Computed values

| crystal | system | functional | remark | result |
|---|---|---|---|---|
| HfS2 (P-3m1) with Br on 5.56% of the S sites (1.7×10²¹ cm⁻³) | bulk layered crystal, periodic array of neutral dopants, at the undoped r2SCAN+rVV10 lattice, no spin-orbit coupling | LAK on r²SCAN+rVV10 geometries | the same calculation in HSE06 missed its lab check | optical mass m$_{opt}$ of the unperturbed host bands filled to the same electron concentration 0.752 m₀; bare plasma energy for the same number of electrons in the rigid bands of the undoped host 1.74 eV |
| AlSb (F-43m) with 6.25% of the Sb atoms replaced by C (1.1×10²¹ cm⁻³) | periodically repeated neutral impurity, at the pure host's r2SCAN+rVV10 lattice constants, SOC not included | LAK on r²SCAN geometries | the same calculation in HSE06 missed its lab check | optical hole mass with E$_F$ shifted rigidly in the undoped host bands to give the same hole count 0.446 m₀; unscreened free-carrier plasma energy from rigid emptying of the undoped host's valence bands to the same hole concentration 1.82 eV |